{"compound": "Sr₃In₂SnGe", "space_group": "#44", "system": "on the lattice of Sr3Al2SnGe", "method": "PBEsol", "calculated energy gap [eV]": 0.00}
{"compound": "Ca4Zn4S5Se3", "space_group": "P3m1", "method": "PET-MAD-S 1.6 (machine-learned potential)", "remark": "without LO-TO splitting", "top zone-centre optical mode [cm-1]": 362}